Relaxed structures from a DFT study of these cases:
- HfCl4 adsorbed on a full inhibitor layer of phenol (bound by phenol → C6H5O* + ½ H2; 2.7 per nm²) on bare W(110)
- the reaction [C6H5O]* + HfCl4 → Cl* + [C6H5O]HfCl3* at a full inhibitor layer of phenol (bound by phenol → C6H5O* + ½ H2; 2.7 per nm²) on bare W(110)
- the reaction HfCl4 → HfCl3* + Cl* at a full inhibitor layer of phenol (bound by phenol → C6H5O* + ½ H2; 2.7 per nm²) on bare W(110)
- HfCl4 adsorbed on a full inhibitor layer of phenol (bound by phenol → C6H5O* + ½ H2; 2.7 per nm²), less one molecule per cell, on bare W(110)
- the reaction HfCl4 → HfCl3* + Cl* at a full inhibitor layer of phenol (bound by phenol → C6H5O* + ½ H2; 2.7 per nm²), less one molecule per cell, on bare W(110)

They can include metastable forms and reference structures, such as a clean host or a free molecule. Learned potentials proposed many of the starting structures, and made any amorphous part.

A slab (C18Cl4H15HfO3W84), relaxed in r2SCAN+rVV10 with the first 42 atoms held:
125
Lattice="12.9382 0 0 -5.9863 11.47 0 0 0 25" pbc="T T F"
W 3.862 0.273 6
W 11.586 0.819 6
W 6.373 1.365 6
W 1.159 1.912 6
W 8.883 2.458 6
W 3.669 3.004 6
W -1.545 3.55 6
W 6.179 4.096 6
W 0.965 4.643 6
W 8.69 5.189 6
W 3.476 5.735 6
W -1.738 6.281 6
W 5.986 6.827 6
W 0.772 7.374 6
W 8.497 7.92 6
W 3.283 8.466 6
W -1.931 9.012 6
W 5.793 9.558 6
W 0.579 10.104 6
W -4.635 10.651 6
W 3.09 11.197 6
W 0 0 8.235
W 7.724 0.546 8.235
W 2.51 1.092 8.235
W 10.235 1.639 8.235
W 5.021 2.185 8.235
W -0.193 2.731 8.235
W 7.531 3.277 8.235
W 2.317 3.823 8.235
W 10.042 4.37 8.235
W 4.828 4.916 8.235
W -0.386 5.462 8.235
W 7.338 6.008 8.235
W 2.124 6.554 8.235
W -3.09 7.101 8.235
W 4.635 7.647 8.235
W -0.579 8.193 8.235
W 7.145 8.739 8.235
W 1.931 9.285 8.235
W -3.283 9.832 8.235
W 4.441 10.378 8.235
W -0.772 10.924 8.235
W -1.54 3.54 10.442
W 0.763 7.392 10.443
W 0.587 10.115 10.446
W 3.852 0.273 10.495
W 11.586 0.821 10.469
W 6.377 1.366 10.483
W 1.15 1.894 10.478
W 8.896 2.463 10.468
W 3.656 3.012 10.486
W 6.174 4.089 10.476
W 0.975 4.657 10.468
W 8.68 5.174 10.473
W 3.497 5.751 10.46
W -1.742 6.261 10.45
W 5.973 6.81 10.453
W 8.492 7.929 10.473
W 3.271 8.468 10.453
W -1.927 9.013 10.483
W 5.794 9.553 10.478
W -4.619 10.669 10.478
W 3.083 11.188 10.488
W 7.746 0.512 12.639
W 10.267 1.681 12.621
W 2.299 3.814 12.568
W -0.393 5.465 12.579
W -0.558 8.17 12.576
W 7.188 8.725 12.586
W 5.026 2.241 12.734
W -0.255 2.718 12.659
W 10.017 4.384 12.686
W 7.323 5.998 12.66
W 2.075 6.536 12.689
W -3.068 7.113 12.73
W 4.628 7.685 12.678
W 1.927 9.22 12.712
W 4.419 10.343 12.65
W -0.713 10.914 12.698
W 6.94 11.427 12.685
W 2.505 1.116 12.795
W 7.522 3.271 12.75
W 4.769 4.945 12.775
W -3.259 9.814 12.759
Cl 9.415 0.656 14.664
C 8.262 4.503 14.737
O 4.408 5.215 14.75
C 3.787 6.425 14.686
C 3.88 8.901 14.718
C -2.4 11.018 14.677
C 5.794 0.654 14.796
C 3.751 2.046 14.829
O 7.61 3.341 14.77
C 7.488 5.73 14.84
C -2.572 5.751 14.848
C 2.332 6.468 14.84
C 8.212 6.977 14.753
C 1.688 7.78 14.824
O -3.159 9.918 14.783
C 5.178 1.967 14.911
C 9.699 4.476 14.882
C -3.278 7.004 14.896
C 4.566 7.623 14.864
C 2.426 9.012 14.885
C -0.966 10.909 14.876
C 2.915 0.839 14.967
Cl 0.023 3.893 15.002
H 6.823 0.606 15.144
Hf 0.714 1.533 15.091
H 7.705 7.887 15.088
H 4.443 9.737 15.122
H 3.337 2.976 15.218
H -1.549 5.79 15.195
H 0.663 7.79 15.195
Cl 6.679 10.82 15.22
H 6.527 5.663 15.336
H 5.73 2.762 15.391
H 10.138 3.64 15.413
H 1.88 5.671 15.419
H 5.515 7.568 15.381
H -2.825 7.859 15.38
H -0.587 10.046 15.412
H 2.043 9.817 15.505
H 2.476 0.743 15.993
Cl 0.751 1.76 17.506

A slab (C18Cl4H15HfO3W84), relaxed in r2SCAN+rVV10 with the first 42 atoms held:
125
Lattice="12.9382 0 0 -5.9863 11.47 0 0 0 25" pbc="T T F"
W 3.862 0.273 6
W 11.586 0.819 6
W 6.373 1.365 6
W 1.159 1.912 6
W 8.883 2.458 6
W 3.669 3.004 6
W -1.545 3.55 6
W 6.179 4.096 6
W 0.965 4.643 6
W 8.69 5.189 6
W 3.476 5.735 6
W -1.738 6.281 6
W 5.986 6.827 6
W 0.772 7.374 6
W 8.497 7.92 6
W 3.283 8.466 6
W -1.931 9.012 6
W 5.793 9.558 6
W 0.579 10.104 6
W -4.635 10.651 6
W 3.09 11.197 6
W 0 0 8.235
W 7.724 0.546 8.235
W 2.51 1.092 8.235
W 10.235 1.639 8.235
W 5.021 2.185 8.235
W -0.193 2.731 8.235
W 7.531 3.277 8.235
W 2.317 3.823 8.235
W 10.042 4.37 8.235
W 4.828 4.916 8.235
W -0.386 5.462 8.235
W 7.338 6.008 8.235
W 2.124 6.554 8.235
W -3.09 7.101 8.235
W 4.635 7.647 8.235
W -0.579 8.193 8.235
W 7.145 8.739 8.235
W 1.931 9.285 8.235
W -3.283 9.832 8.235
W 4.441 10.378 8.235
W -0.772 10.924 8.235
W -1.54 3.539 10.442
W -1.742 6.261 10.45
W 0.764 7.393 10.443
W 0.587 10.116 10.445
W 3.852 0.273 10.495
W 11.586 0.823 10.469
W 6.377 1.367 10.483
W 1.149 1.894 10.481
W 8.894 2.462 10.47
W 3.655 3.012 10.486
W 6.175 4.09 10.476
W 0.974 4.656 10.469
W 8.68 5.174 10.472
W 3.498 5.749 10.46
W 5.975 6.809 10.454
W 8.492 7.929 10.473
W 3.27 8.467 10.451
W -1.927 9.014 10.484
W 5.793 9.552 10.477
W -4.618 10.67 10.478
W 3.083 11.188 10.488
W 7.746 0.513 12.639
W 10.263 1.678 12.624
W 2.296 3.813 12.57
W -0.398 5.468 12.577
W -0.557 8.172 12.575
W 7.188 8.729 12.584
W 4.421 10.34 12.642
W 5.026 2.244 12.731
W -0.253 2.715 12.666
W 10.017 4.38 12.685
W 7.326 6.001 12.66
W 2.073 6.532 12.689
W -3.066 7.112 12.727
W 4.624 7.682 12.677
W 1.929 9.223 12.714
W -0.714 10.915 12.7
W 6.941 11.429 12.685
W 2.505 1.113 12.795
W 7.521 3.277 12.75
W 4.77 4.949 12.778
W -3.258 9.815 12.762
Cl 9.403 0.677 14.673
C 8.266 4.497 14.745
C 3.778 6.432 14.681
C 3.86 8.907 14.708
C -2.4 11.018 14.68
C 5.791 0.656 14.808
C 3.748 2.047 14.813
O 7.611 3.338 14.772
O 4.403 5.223 14.75
C -2.563 5.739 14.831
C 7.496 5.727 14.847
C 2.322 6.468 14.838
C 8.222 6.97 14.766
C 1.675 7.777 14.823
O -3.161 9.918 14.786
C 5.176 1.969 14.905
C 9.703 4.468 14.88
C -3.268 6.996 14.892
C 4.554 7.633 14.857
C 2.407 9.013 14.886
C -0.966 10.91 14.882
C 2.914 0.839 14.968
Cl 0.027 3.853 15.036
Hf 0.709 1.5 15.102
H 7.718 7.88 15.101
H 4.42 9.748 15.108
H 6.817 0.608 15.161
H 3.332 2.977 15.201
H -1.538 5.776 15.175
H 0.649 7.785 15.19
Cl 6.672 10.782 15.202
H 6.53 5.663 15.334
H 5.721 2.766 15.391
H 10.145 3.631 15.407
H 1.876 5.668 15.418
H 5.499 7.582 15.383
H -2.81 7.847 15.38
H -0.587 10.043 15.41
H 2.024 9.814 15.51
H 2.49 0.751 16.002
Cl 0.714 1.676 17.521
